RPBE predicts that Al-site W at the [1-10] symmetric tilt Σ3 (111) grain boundary in CsCl-type RuAl (area per solute atom of 0.62 nm²) (remark: not checked against measurements) has a segregation energy at the most stable site, relative to a substitutional site in bulk RuAl (negative = favorable segregation) of 0.60 eV.